monoclinic Rb2CuAgZn2Se4 (space group C2/m, monoclinic), under uniaxial strain of -2.4% in the [100] direction
functional: r²SCAN
longest distance from Rb to its first shell of neighbours: 4.506 Å
mean transverse strain: 0.721 %

hexagonal CaNi3Al2 (space group P6/mmm, hexagonal)
functional: RPA@r2SCAN
energy of formation: -0.44 eV per atom